ordered CaAs$_{2.5}$P$_{0.5}$ (space group Cm, #8)
functional: LDA
remark: doubtful: it includes the strain energy of another functional's geometry
ΔH$_{mix}$ relative to CaAs$_{3}$ (C2/m) and CaP$_{3}$ (C2/m): 7.536 meV/atom